Calculated properties

In-Ga-Zn oxide (amorphous, 3:1:2 metal atomic ratio), O atom (bonded to 3 In and 1 Zn; 3.58 Å from the defect) at interstitial H (charge -1; as H on metal; nearest metals Zn at 1.7 Å, In at 1.9 Å, In at 2.8 Å, Zn at 3.0 Å and Zn at 3.2 Å)
functional: r2SCAN
remark: not checked against measurements; a learned potential made the glass; usually not the lowest form at this charge; includes a lasting rearrangement of the glass; without the cell's charged background, about 0.2 eV higher per unit of positive charge; with the core hole its sign may differ
O 1s binding energy shift without final-state effects, relative to the O average in the defect-free film: 0.23 eV
initial-state ΔBE(O 1s) vs. the same atom without the defect: -0.02 eV

InGaZnO4 (amorphous), O atom (bonded to 1 In and 2 Ga; 2.97 Å from the defect) (the lower in shift of 2 such) at an O vacancy holding one H (charge +1; as H on metal; the missing O was bonded to 2 In and 1 Ga; nearest metals Ga at 1.8 Å, In at 2.2 Å, In at 3.0 Å, Ga at 3.7 Å and Ga at 3.7 Å)
functional: r2SCAN
remark: not checked against measurements; a learned potential made the glass; without the cell's charged background, about 0.2 eV higher per unit of positive charge; with the core hole its sign may differ
O 1s binding energy shift without final-state effects, relative to the O average in the defect-free film: 0.06 eV
initial-state ΔBE(O 1s) vs. the same atom without the defect: 0.06 eV

In-Ga-Zn oxide (amorphous, 1:4:1 metal atomic ratio), O atom (bonded to 2 In and 2 Ga; 2.35 Å from the defect) at interstitial H (charge -1; as a hydroxyl; nearest metals Ga at 2.4 Å, Ga at 2.4 Å, Ga at 2.5 Å, In at 2.7 Å and In at 2.9 Å)
functional: r2SCAN
remark: not checked against measurements; a learned potential made the glass; metals trap two of the electrons, and in HSE06 such forms are almost never as stable as charge +1; includes a lasting rearrangement of the glass; without the cell's charged background, about 0.2 eV higher per unit of positive charge; with the core hole its sign may differ
O 1s binding energy shift without final-state effects, relative to the O average in the defect-free film: 0.16 eV
initial-state ΔBE(O 1s) vs. the same atom without the defect: -0.19 eV

In-Ga-Zn oxide (amorphous, 4:1:1 metal atomic ratio), O atom (bonded to 3 In and 1 Zn; 2.96 Å from the defect) at an O vacancy holding two H (charge 0; as two H on metals; the missing O was bonded to 2 In, 1 Ga and 1 Zn; nearest metals Ga at 2.0 Å, In at 2.4 Å, Zn at 2.4 Å, In at 2.5 Å and In at 3.2 Å)
functional: r2SCAN
remark: not checked against measurements; a learned potential made the glass; with the core hole its sign may differ
O 1s binding energy shift without final-state effects, relative to the O average in the defect-free film: 0.03 eV
initial-state ΔBE(O 1s) vs. the same atom without the defect: 0.08 eV